Simulation summary

EuHfO3 (Pnma)
functional: PBE
formation energy: -3.29 eV per atom

LiSi2BO6 (P1)
functional: PBEsol
formation energy: -2.68 eV per atom

Cs2NaScAs2 (Ibam)
functional: PBE
formation energy: -0.76 eV per atom

SrCdBiSb (Pnma)
functional: r²SCAN
formation energy: -0.66 eV per atom